DFT results

AlRhF6 [R-3] by N12 -> computed VBM–CBM gap 1.90 eV